Simulation summary

Formula; Space group; Case; Method; Mean distance to the nearest neighbour [Å]; Distance between the film's outermost nuclei [Å]; Shortest distance between two atoms [Å]
L21 ZrCo2Sn(110); -; 8.8 Å film; DFT-PBEsol; 2.558; 6.854; 2.471
alpha-cristobalite SiO2(001); P41212; 5.3 Å film; DFT-PBE; 1.577; 4.339; 1.529